HSE06 run on tetragonal Cu2InGaTe4 (I-42m, #121) finished: electron effective mass m* = 0.08 m0
r2SCAN+D3(BJ) run on Be2Si2AsP3 (C2) finished: electron effective mass m* = 0.35 m0
r²SCAN run on monoclinic Mg2NaInSe4 (Cm, #8) finished: electron effective mass m* = 0.22 m0
LDA run on Na2Mg2SbAs (P4/nmm), 2 + 2 superlattice finished: electron effective mass m* = 0.10 m0
HLE17 run on tetragonal Fr2MoOCl5 (I4mm, #107) (remark: doubtful) finished: electron effective mass m* = 7.12 m0
r²SCAN run on monoclinic Au2HgGeS2Te2 (C2, #5) (remark: doubtful) finished: electron effective mass m* = 0.35 m0
mTASK run on trigonal BeZnSeTe (P3m1, #156) finished: electron effective mass m* = 0.21 m0
SG4 run on monoclinic Zn2GeSiN4 (Pm, #6) finished: electron effective mass m* = 0.20 m0
r²SCAN run on cubic NaLi3HfS4 (P-43m, #215) finished: electron effective mass m* = 1.07 m0
mBEEF run on Cs2RbBr3 (P-3m1) finished: electron effective mass m* = 0.42 m0
GLLB-SC run on trigonal Pb2CdS3 (P-3m1, #164) finished: electron effective mass m* = 0.29 m0
PBEsol+D3(BJ) run on rhombohedral Ga3Al3B2As8 (R3m, #160) finished: electron effective mass m* = 0.25 m0